- (101)-oriented alpha-cristobalite SiO$_2$ with 4.9 Q3 Si-OH surface sites per nm², band of the scissor of CH2 bonded to C and Si (one mode per cell) at the reacting site after the step O-H* + Si(nPr)Cl3 → O-Si(nPr)Cl2* + HCl, simulation cell of 1.6 nm²: rev-vdW-DF2 (remark: not checked against measurements; the product may have lower forms) absolute IR intensity A per cell (E-field perpendicular to the surface) 2.8 km/mol
- β-Si$_3$N$_4$(0001) with 6.0 NH$_2$/nm² and 6.0 NH/nm², band of the rock of NH2 bonded to Si (the 3rd highest in wavenumber of 3 such; one mode per cell) at the reacting site after the step N-H* + Hf(NMe2)4 → N-Hf(NMe2)3* + HNMe2, simulation cell of 1.5 nm²: DFT (PBEsol) (remark: not checked against measurements; the product may have lower forms; less sure, as it couples to atoms that were held; rough, from few k-points) absolute IR intensity A per cell (E ∥ surface, both directions summed) 40 km/mol
- hydroxylated MgO(111), with 13.1 bridging OH per nm², band of the rock of CH3 bonded to Si (the 2nd highest in wavenumber of 3 such; 2 modes per cell) at the reacting site after the step O-H* + SiMe3(NMe2) → O-SiMe3* + HNMe2, simulation cell of 0.9 nm²: r2SCAN+rVV10 (remark: not checked against measurements; the product may have lower forms) absolute IR intensity A per cell (E-field perpendicular to the surface) 0.0 km/mol
- H/Si(100)-(2×1) at 1 ML coverage (one H on each dimerized Si), band of the rock of CH3 bonded to C (mixed with the C-C stretch of CH2 bonded to C and Si; C-C stretch of CH3 bonded to C; the 2nd highest in wavenumber of 3 such; one mode per cell) at the reacting site after the step Si-H* + Si(nPr)Cl3 → Si-Si(nPr)Cl2* + HCl, simulation cell of 1.2 nm²: r2SCAN+rVV10 (remark: not checked against measurements; this method's intensities are noisy on Si and Ge, and weak ones by twofold or more; the product may have lower forms) absolute IR intensity A per cell (E-field perpendicular to the surface) 0.6 km/mol